Calculated properties

We ran HSE06, of the electrons alone, at long wavelengths on monoclinic MgNa2Si3O8 (P21) and found that its optical birefringence is 0.013 and its index of refraction (n) is 1.512. We ran r2SCAN on rhombohedral Ga3Ru4V (R-3m) and found that its K_0 is 242 GPa. We ran r2SCAN+U on triclinic Zr2CrO6 (P-1) and found that its calculated density is 5.65 g/cm^3 and its energy relative to competing phases is 140 meV per atom. When ZnSiAs2 (I-42d) is measured, the refractive index is 3.19 (chalcopyrite, at 10600 nm). We ran r2SCAN, of the electrons alone, at long wavelengths on chalcopyrite zinc silicon diarsenide and found that its optical birefringence is 0.029 and its index of refraction (n) is 3.313. We ran r2SCAN on the (011) surface plane of cryolite-type sodium hexafluorogallate and found that its E_surf is 0.52 J/m^2. When the (311) surface plane of cubic Fe4ZrHf (F-43m) is calculated with r2SCAN, the E_surf is 2.48 J/m^2. When tetragonal Be3Co4V (P4/mmm) is calculated with r2SCAN+DMFT at 600 K with a fixed double counting (remark: with mostly assumed scattering), the paramagnetic DMFT electronic thermal conductivity at 600 K is 28.9 W m-1 K-1. When the (110) surface plane of orthorhombic In2IrLa5 (Pbam) is calculated with r2SCAN+rVV10, the E_surf is 1.03 J/m^2.